Computed values

hybrid DFT (HSE06) gives monoclinic CaCO2(SO4) in C2, No. 5 a magnetic moment per atom of 0.00 Bohr magnetons per atom. DFT (r2SCAN) predicts that tetragonal Ra2HfO4 in I4/mmm, No. 139 has a volume per atom of 17.7 Å³/atom. DFT-PBE gives hexagonal PdCuSn in P63/mmc, No. 194 (compare: mixture) a DFT-PBE atomic volume of 16.82 Å³/atom and a ΔE_f (PBE) of -0.199 eV per atom. HSEsol gives LiSrSeF in P4/nmm a calculated minimum direct band gap of 4.05 eV, a mass density of 4.33 g/cm^3 and an energy relative to competing phases of 37 meV/atom. DFT (r2SCAN) gives cubic TiZn in Fd-3m, No. 227 a magnetic moment per atom of 0.97 Bohr magnetons per atom. DFT (r2SCAN) predicts that rhombohedral TaBe3 in R-3m, No. 166 has a magnetic moment per atom of 0.00 Bohr magnetons per atom. As measured, ZrFe4Si2 (P42/mnm) has a density of 6.63 g/cm³. DFT (r2SCAN) predicts that orthorhombic ZrFe4Si2 in Pnnm, No. 58 has a mass density of 6.55 g/cm^3, an energy relative to competing phases of 11 meV/atom, a cohesive energy of 5.22 eV per atom and an electronic DOS g(E_F) of 0.53 per eV per atom. r2SCAN+U predicts that tetragonal Rb2ZnCrF6 in P4/mmm, No. 123 has a mass density of 4.62 g/cm^3. hybrid DFT (HSE06) gives Ca3In2Si3O12 in Ia-3d a calculated E_g of 5.65 eV. DFT (r2SCAN) gives orthorhombic Rb2AuBi in Cmcm, No. 63 a mass density of 6.02 g/cm^3 and a cohesive energy of 2.32 eV per atom. hybrid DFT (HSE06) gives cubic K4ZrO4 in P-43m, No. 215 a calculated E_g of 4.35 eV. r2SCAN+rVV10 predicts that tetragonal LaThBi in I4/mmm, No. 139 has a volume per atom of 33.0 Å³/atom. r2SCAN+rVV10 predicts that orthorhombic RbAuTe in Pnma, No. 62 has a modulus of elasticity in shear of 7 GPa and a tensile modulus of 18.2 GPa. DFT (r2SCAN) gives orthorhombic Ti2O3F in Amm2, No. 38 a magnetic moment per atom of 0.17 Bohr magnetons per atom. r2SCAN+rVV10 gives monoclinic Cs3InCl6 in P21/c, No. 14 a mass density of 3.39 g/cm^3, an energy relative to competing phases of 39 meV/atom and a cohesive energy of 3.32 eV per atom. G0W0 with the Bethe-Salpeter equation (from r2SCAN) gives hexagonal Ba3Ta6Si4O26 in P-62m, No. 189 a calculated optical bandgap at the G0W0/BSE level of 4.26 eV, a lowest direct exciton energy (G0W0+BSE) of 4.26 eV and a calculated excitonic binding energy entering the optical bandgap of 0.94 eV.